cubic SrTiO3 (Pm-3m) with F on 1.23% of the O sites (6.2×10²⁰ cm⁻³), periodic array of neutral dopants, at the undoped r2SCAN lattice, no spin-orbit coupling by LAK on r2SCAN geometries (remark: the same calculation in HSE06 missed its lab check; forms that distort the whole host were lower) → computed doping-induced change in the separation of the host-like conduction and valence band edges 0.079 eV
In2O3:Se (Ia-3, [Se] = 9.5×10²⁰ cm⁻³, 2.08% of O sites), periodically doped with neutral impurities, r2SCAN cell parameters from before doping, excluding SOC by LAK on r2SCAN geometries (remark: the same calculation in HSE06 missed its lab check; other states lie between the host-like edges) → computed doping-induced change in the separation of the host-like conduction and valence band edges 0.117 eV
InGaZnO4 (R3m) with W on 4% of the In sites (4.9×10²⁰ cm⁻³), crystal with Ga and Zn in separate layers, periodic array of neutral dopants, at the undoped r2SCAN lattice, site symmetry 3m, no spin-orbit coupling by TASK on r2SCAN geometries (remark: the same calculation in HSE06 missed its lab check; dopant states pin the Fermi level, so the carrier count is an estimate) → computed doping-induced change in the separation of the host-like conduction and valence band edges -0.010 eV
4H-SiC (P63mc) at a substitutional N doping level of 3.8×10²⁰/cm³ (0.781% of Si lattice sites), ordered array of neutral impurities on quasi-cubic (k) sites, 4 nearest-neighbor C, pure host's r2SCAN lattice, local symmetry C1h, spin-orbit coupling neglected by r2SCAN meta-GGA (remark: not checked against measurements; another form is close in energy, and other methods may prefer it; other states lie between the host-like edges) → computed doping-induced change in the separation of the host-like conduction and valence band edges 0.012 eV
S-doped β-Ga2O3 (C2/m, 1.11% of O sites substituted, 6.3×10²⁰ cm⁻³), neutral dopant superlattice, 3 Ga nearest neighbors, 1 of them tetrahedrally coordinated, lattice fixed at the undoped r2SCAN value, without SOC by TASK on r2SCAN geometries (remark: the same calculation in HSE06 missed its lab check; other states lie between the host-like edges) → computed doping-induced change in the separation of the host-like conduction and valence band edges 0.097 eV
GaN (P63mc) with Sb on 2.78% of the N sites (1.2×10²¹ cm⁻³), periodic array of neutral dopants, at the undoped r2SCAN lattice, no spin-orbit coupling by TASK on r2SCAN geometries (remark: the same calculation in HSE06 missed its lab check; other states lie between the host-like edges) → computed doping-induced change in the separation of the host-like conduction and valence band edges 0.182 eV
R3m γ-InSe with 6.25% Cd_In (Cd concentration 1.1×10²¹ cm⁻³), bulk, supercell with neutral dopants, site next to 3 Se and 1 In in the lower (−z) half-layer, fixed undoped r2SCAN+rVV10 lattice, Wyckoff site symmetry 3m, spin-orbit coupling omitted by HSE06 on r2SCAN+rVV10 geometries (remark: this method missed its lab check; another form is close in energy, and other methods may prefer it) → computed doping-induced change in the separation of the host-like conduction and valence band edges -0.113 eV
heavily rhenium-doped β-Ga2O3 (C2/m) with dopants occupying 8.33% of the gallium sites (3.2×10²¹ atoms/cm³), ordered neutral dopants, site CN = 6 (O neighbors), undoped-host lattice (r2SCAN), w/o SOC by HSE06 on r2SCAN geometries (remark: this method missed its lab check; other states lie between the host-like edges) → computed doping-induced change in the separation of the host-like conduction and valence band edges 0.311 eV
AlAs:Sn (F-43m, [Sn] = 1.4×10²¹ cm⁻³, 6.25% of the Al sublattice), periodically doped with neutral impurities, r2SCAN cell parameters from before doping, excluding SOC by TASK on r2SCAN geometries (remark: the same calculation in HSE06 missed its lab check; its carriers are neither clearly free nor bound) → computed doping-induced change in the separation of the host-like conduction and valence band edges -0.048 eV
Si-substituted AlSb (F-43m, 3.12% Si occupancy on the Sb site, 5.4×10²⁰ cm⁻³), periodic impurity array (q = 0), undoped r2SCAN+rVV10 latt. params., w/o SOC by HSE06 on r2SCAN geometries (remark: this method missed its lab check) → computed doping-induced change in the separation of the host-like conduction and valence band edges -0.044 eV
Cl-substituted ZnSe (F-43m, 1.56% Cl occupancy on the Se site, 3.4×10²⁰ cm⁻³), periodically doped with neutral impurities, r2SCAN cell parameters from before doping, excluding SOC by LAK on r2SCAN geometries (remark: the same calculation in HSE06 missed its lab check) → computed doping-induced change in the separation of the host-like conduction and valence band edges -0.038 eV
2H-WS2 (P63/mmc) with Te on 6.25% of the S sites (2.3×10²¹ cm⁻³), bulk layered crystal, periodic array of neutral dopants, at the undoped r2SCAN+rVV10 lattice, no spin-orbit coupling by HSE06 on r2SCAN+rVV10 geometries (remark: this method missed its lab check; other states lie between the host-like edges) → computed doping-induced change in the separation of the host-like conduction and valence band edges -0.132 eV
rutile GeO2 (P42/mnm) with Sn at 4.17% of the Ge positions and a dopant density of 1.5 × 10²¹ /cm³, periodically doped with neutral impurities, r2SCAN cell parameters from before doping, excluding SOC by r2SCAN meta-GGA (remark: the same calculation in HSE06 missed its lab check) → computed doping-induced change in the separation of the host-like conduction and valence band edges 0.099 eV